DFT results

Within DFT (PBEsol), CuCo4 (101) [I4/m] (8.9 Å thick) is found to have a density of electronic states g(E) within roughly 0.2 eV on either side of the Fermi level of 1.132 states/eV per atom, an electron spin polarization in an energy window around EF of -71.66 % and a largest atomic spin magnetic moment of 1.890 μB.
Within DFT (PBEsol), a (100) film of MgHf2Ni2 (about 7 Å thick (on the ordered crystal's own axes)) is found to have a density of electronic states g(E) within roughly 0.2 eV on either side of the Fermi level of 0.805 states/eV per atom.